Simulation summary

Within DFT (r2SCAN), orthorhombic CsKPtTe2 (Imm2, #44) is found to have a Voigt–Reuss–Hill shear modulus of 7.11 GPa, a Hill-averaged Young's modulus of 19.38 GPa, a ν_H of 0.364, a longitudinal acoustic velocity (polycrystalline average) of 2.412 km s⁻¹, a transverse acoustic velocity v_T in polycrystalline form of 1.117 km s⁻¹ and a Debye temperature from elastic constants of 113.1 K.
orthorhombic Sr2Ca2SiGe (Imma, #74) was studied in DFT (r2SCAN) (remark: doubtful: the result may have an error that comes from the set-up or the analysis), where its Voigt–Reuss–Hill shear modulus equals 21.28 GPa and its Hill-averaged Young's modulus equals 52.85 GPa.
monoclinic Y2AlCoIr2 (C2/m, #12) was studied in MACE-MPA-0 (machine-learned potential), where its Voigt–Reuss–Hill shear modulus equals 46.95 GPa, its Hill-averaged Young's modulus equals 126.4 GPa, its highest Γ-point phonon frequency of the simulation cell equals 312.9 cm⁻¹, its formation energy referenced to the R-3m phases of Y2AlCo3 and Y2AlIr3 equals -39.51 meV atom⁻¹, its ν_H equals 0.346 and its longitudinal acoustic velocity (polycrystalline average) equals 4.419 km s⁻¹.
monoclinic SrPO3F (P2_1/c, #14) was studied in SevenNet-0 (machine-learned potential), where its Voigt–Reuss–Hill shear modulus equals 25.42 GPa, its Hill-averaged Young's modulus equals 64.78 GPa, its ν_H equals 0.274, its longitudinal acoustic velocity (polycrystalline average) equals 4.767 km s⁻¹, its transverse acoustic velocity v_T in polycrystalline form equals 2.660 km s⁻¹ and its Debye temperature from elastic constants equals 363.3 K.
Within DFT (PBEsol), orthorhombic Ca2BiPO6 (Cmc2_1, #36) is found to have a Voigt–Reuss–Hill shear modulus of 31.62 GPa, a Hill-averaged Young's modulus of 82.70 GPa, a highest Γ-point phonon frequency of the simulation cell of 1009 cm⁻¹, a ν_H of 0.308, a longitudinal acoustic velocity (polycrystalline average) of 4.792 km s⁻¹ and a transverse acoustic velocity v_T in polycrystalline form of 2.526 km s⁻¹.
Within DFT (r2SCAN), monoclinic KRb2Tl3I6 (C2/m, #12) is found to have a Voigt–Reuss–Hill shear modulus of 5.99 GPa, a Hill-averaged Young's modulus of 15.66 GPa, a formation energy referenced to the R-3m phases of RbTlI2 and KTlI2 of 0.954 meV atom⁻¹, a ν_H of 0.308, a longitudinal acoustic velocity (polycrystalline average) of 2.137 km s⁻¹ and a transverse acoustic velocity v_T in polycrystalline form of 1.125 km s⁻¹.
Within SevenNet-l3i5 (machine-learned potential), Cs2ScAgF6 (Fm-3m) is found to have a Voigt–Reuss–Hill shear modulus of 12.65 GPa, a Hill-averaged Young's modulus of 34.42 GPa, a ν_H of 0.360, a longitudinal acoustic velocity (polycrystalline average) of 3.526 km s⁻¹, a transverse acoustic velocity v_T in polycrystalline form of 1.648 km s⁻¹ and a Debye temperature from elastic constants of 207.1 K.
Within PET-MAD-S 1.6+D3(BJ) (machine-learned potential), cubic Li4V4Os4Sn3Pb (P-43m, #215) is found to have a Voigt–Reuss–Hill shear modulus of 28.38 GPa, a Hill-averaged Young's modulus of 80.55 GPa, a highest Γ-point phonon frequency of the simulation cell of 419.0 cm⁻¹, a formation energy referenced to the F-43m phases of LiVOsSn and LiVOsPb of -1.421 meV atom⁻¹, a ν_H of 0.419 and a longitudinal acoustic velocity (polycrystalline average) of 4.324 km s⁻¹.